Simulation summary

Formula; Symmetry; Functional; Remark; me* [m_0]
monoclinic GaAl3B2As4P2; Cm; WC; doubtful: the gap is so narrow that the bands may be inverted; 0.27